DFT-r2SCAN predicts that In5GaAlP7 (R3m) (-2.4% biaxial strain in the (0001) plane) has a reciprocal of the direction-averaged inverse hole effective mass of 0.257 m_e, a total energy per atom referenced to zero strain of 13.98 meV atom⁻¹ and an average in-plane stress (σ_xx + σ_yy)/2 (tensile > 0) of -3.991 GPa.
DFT-r2SCAN gives orthorhombic Sn₂HfSiO₈ (Pmmn) a reciprocal of the direction-averaged inverse hole effective mass of 1.706 m_e.
rVV10 predicts that monoclinic C₂H₈N₄O₃ (P2₁/c) (remark: doubtful) has a reciprocal of the direction-averaged inverse hole effective mass of 4.751 m_e.
EV93 gives hexagonal InNaAsH (P6₃mc) a reciprocal of the direction-averaged inverse hole effective mass of 0.300 m_e.